Simulation summary

- first intermediate in the aqueous cleavage of the Si-N bond of Si(SiH3)2(NH2)-NHSiH3 (a cluster model of silicon-rich nitride) by HF with H3O⁺, 3 further explicit waters, etchant at 1 mol/L, its parts already together, associative path; at this point: adduct: ωB97M-V/SMD//B3LYP-D4 bond order (Wiberg) of the Si–N linkage to the departing fragment 0.76, central Si atomic charge (IAO) 0.97 e, intrinsic atomic orbital (IAO) charge of the departing nitrogen -1.14 e, Si–F Wiberg index for the newly created bond 0.40